Compound & Space group & Functional & Result \\
\hline
Li$_2$PbSnS$_4$ & #121 & an optimally tuned hybrid (PBE-based, with a spin-orbit correction) & calculated excess of the least direct gap over the band gap, by the optimally tuned hybrid 0.02 eV \\
MgSi2B12 & Pnma & an optimally tuned hybrid (PBE-based) & calculated excess of the least direct gap over the band gap, by the optimally tuned hybrid 0.09 eV; tuned share of exact exchange at short range 24.4 %; spread of the Wannier function that it's tuned on 1.99 Å² \\
Tl$_4$HgI$_6$ & #128 & an optimally tuned hybrid (PBE-based, with a spin-orbit correction) & calculated excess of the least direct gap over the band gap, by the optimally tuned hybrid 0.00 eV \\
PdGeS$_3$ & #12 & an optimally tuned hybrid (PBE-based, with a spin-orbit correction) & calculated excess of the least direct gap over the band gap, by the optimally tuned hybrid 0.30 eV \\
Hg$_2$WO$_4$ & #13 & an optimally tuned hybrid (PBE-based, with a spin-orbit correction) & calculated excess of the least direct gap over the band gap, by the optimally tuned hybrid 0.51 eV \\
Ba$_2$MgMoO$_6$ & #225 & an optimally tuned hybrid (PBE-based, with a spin-orbit correction) & calculated excess of the least direct gap over the band gap, by the optimally tuned hybrid 0.06 eV \\
ordered GeI$_{0.5}$Cl$_{3.5}$ & #8 & an optimally tuned hybrid (PBE-based, with a spin-orbit correction) & calculated excess of the least direct gap over the band gap, by the optimally tuned hybrid 0.06 eV \\
MgZnSi$_2$O$_6$ & #15 & an optimally tuned hybrid (PBE-based, with a spin-orbit correction) & calculated excess of the least direct gap over the band gap, by the optimally tuned hybrid 0.28 eV \\